Simulation summary

| Compound | System | Functional | Remark | (+1/-1) charge transition level above the VBM of Si0.25Ge0.75 [eV] | (0/-1) charge transition level above the VBM of Si0.25Ge0.75 [eV] |
|---|---|---|---|---|---|
| regular Si-Si bond + F, near the SiO2/Si0.25Ge0.75(001) interface (Si0.25Ge0.75 relaxed) | 0.7 Å into the Si0.25Ge0.75 from interface 2 | r2SCAN | one site in one model; one charge is only metastable; the passivant doesn't stay bonded at the defect; the defect moves or rebonds away from this site; the same calculation in HSE06 missed its lab check | -0.10 | -0.29 |